PBEsol on HSE06 geometries gives Al on Ti's site next to interstitial H in anatase TiO2 in I41/amd (charge +1, spin 1/2, about Cs symmetry, nucleus: O with 3 Ti at 1.92 to 1.99 Å, 2.73 Å from the atom with the most spin, mean of 2 alike) (remark: a lower, rearranged state exists) a ¹⁷O isotropic hyperfine coupling constant of -6.40 MHz, an anisotropic ¹⁷O hyperfine coupling constant b (A∥ = a + 2b) of -9.14 MHz, a ¹⁷O CQ of -1.00 MHz and a Voronoi atomic spin population ρ of 0.058 electrons. DFT (PBEsol) gives Al substitution for Mo at the (103)[010] symmetric tilt GB in C11b-type MoSi2 (solute coverage of one atom per 0.99 nm²) (remark: not checked against measurements) a free-surface minus interface segregation energy per solute atom (Rice-Wang, negative = embrittling), with the most stable site on either fracture surface of -2.55 eV. LAK on r2SCAN geometries predicts that an In atom (bonded to 5 O at 2.11 to 2.19 Å) in amorphous In-Zn oxide (In:Zn = 2:1) (defect-free, quenched sample 8) (remark: such values missed their lab check, which had only other elements; a learned potential made the glass; the sign means little, as η is near 1) has a ¹¹⁵In NQCC (C_Q) of -75 MHz. r2SCAN meta-GGA predicts that a Ga atom (bonded to 5 O; to 4 O without the defect; 3.61 Å from the defect) at interstitial H (charge -1; as H on metal; nearest metals Ga at 1.5 Å, Ga at 1.7 Å, Ga at 2.9 Å, In at 3.0 Å and In at 3.3 Å) in amorphous indium gallium oxide with an atomic In:Ga ratio of 1:1 (remark: such values missed their lab check; a learned potential made the glass; usually not the lowest form at this charge; the sign means little, as η is near 1) has a C_Q(⁷¹Ga) of -14.3 MHz and an EFG tensor asymmetry of 0.90.